Calculated properties

β-phase Ga2O3 (C2/m) doped on Ga sites to Tl/(Tl + Ga) = 1.67 at.% (6.3×10²⁰ Tl atoms/cm³), periodic array of neutral dopants, site beside 6 O, at the undoped r2SCAN lattice, a competing form, moved to the site beside 4 O, site symmetry m
functional: DFT-r2SCAN
remark: not checked against measurements
energy relative to the preferred form with site symmetry m: 0.26 eV
mean nearest-neighbor distance of Tl: 2.082 Å
shortest nearest-neighbor distance of Tl: 2.056 Å
longest nearest-neighbor distance of Tl: 2.100 Å
displacement of Tl from the lattice site: 0.04 Å

4H-SiC (space group P6₃mc) in which S replaces 6.25% of the Si atoms (3.0×10²¹ cm⁻³), periodic array of neutral dopants, site beside 4 C (quasi-cubic), at the undoped r2SCAN lattice, second-lowest competing form, moved to the site beside 4 C (hexagonal), site symmetry 3m
functional: DFT-r2SCAN
remark: not checked against measurements
energy relative to the preferred form with site symmetry m: 0.44 eV
mean nearest-neighbor distance of S: 2.023 Å
shortest nearest-neighbor distance of S: 1.851 Å
longest nearest-neighbor distance of S: 2.541 Å
displacement of S from the lattice site: 0.55 Å

C-doped InAlP2 (P-4m2, 1.4×10²¹ cm⁻³, 12.5% of In sites substituted), ordered alloy, periodic array of neutral dopants, at the undoped r2SCAN lattice, a competing form, site symmetry -42m
functional: DFT-r2SCAN
remark: not checked against measurements
energy relative to the preferred form with site symmetry m: 0.13 eV
mean nearest-neighbor distance of C: 2.065 Å
displacement of C from the lattice site: 0.00 Å
magnetic moment per dopant: 0.84 μB